DFT results

clean Cu(111) surface, surface Cu atom (bonded to 9 Cu, and to O of the adsorbate; 0.1 Å above the adsorbate-free surface's top heavy atom; one of 3 alike) beside reacted N2O (split into N2 (on Cu) and O (on Cu)), coverage 1.14 × 10¹⁴ cm⁻² by PBEsol ΔSCF on r2SCAN+rVV10 geometries (remark: other products may be lower) -> Cu 2p3/2 BE (vs. E$_{F}$, one-point calibration to experiment) 932.46 eV, Cu 2p3/2 chemical shift referenced to the substrate's own Cu 2p3/2 line -0.35 eV